{"formula": "Nb3SnS7Se", "sg": "P3m1, #156", "xc": "rVV10", "V/N [Å^3/atom]": 21.2}
{"formula": "kotulskite (PdTe)", "case": "uniaxial strain ∥ [1-100]: +1.2%", "xc": "DFT-LDA", "electronic density of states near the Fermi level (within about 0.2 eV) [states/eV per atom]": 0.497, "average Fermi velocity [10⁵ m/s]": 5.932, "total energy per atom referenced to zero strain [meV/atom]": 0.589, "applied uniaxial stress (σ > 0 for tension) [GPa]": 0.833}
{"formula": "Cd4S2SeTe", "sg": "I-4, #82", "xc": "DFT (PBEsol)", "V/N [Å^3/atom]": 27.7}
{"formula": "thortveitite-type Sc2Si2O7", "xc": "r2SCAN meta-GGA", "compression modulus [GPa]": 172}
{"formula": "SnPbGe3Si3", "sg": "Pm, #6", "xc": "DFT (PBEsol)", "a-axis lattice constant [angstrom]": 5.870, "unit-cell parameter b [angstrom]": 4.105, "unit cell dimension c [angstrom]": 8.229, "density [g/cm3]": 5.260, "mean distance to the closest neighbouring atom [angstrom]": 2.470, "interaxial angle β in the conventional cell [degrees]": 90.28}
{"formula": "SbSeCl", "sg": "P21/m, #11", "xc": "SevenNet-0+D3(BJ) (machine-learned potential)", "V/N [Å^3/atom]": 27.0}
{"formula": "In2PAs", "sg": "C2/m", "xc": "GFN1-xTB (tight binding)", "compression modulus [GPa]": 40}
{"formula": "ScAlN2", "sg": "P3m1, #156", "case": "at p = 2.5 GPa", "xc": "HSE06 hybrid DFT", "calculated smallest direct gap [eV]": 4.468}